formula & space group & method & ΔE$_f$ [eV/atom] & measured \\
\hline
In2 Pd2 Sr1 & I4/mmm, no. 139 & PBEsol & -0.55 & - \\
As4 Ba1 Cu4 Ra1 & C2/m, no. 12 & r2SCAN & -0.58 & - \\
Pt2 S3 Tl1 & P$\bar{3}$m1, no. 164 & r2SCAN & -0.55 & - \\
Zr6ReBi2 & P-62m & PBEsol & -0.34 & - \\
Cl6 K2 Lu1 Na1 & Fm$\bar{3}$m, no. 225 & r²SCAN+rVV10 & -2.41 & - \\
Li2ZrF6 & P-31m & r2SCAN & -3.69 & - \\
SiO2 & Fd-3m & r2SCAN & -3.00 & formation enthalpy -906 kJ/mol (β cristobalite, 298 K) \\
C1 Ir1 Y1 & P2$_1$3, no. 198 & r2SCAN & -0.51 & - \\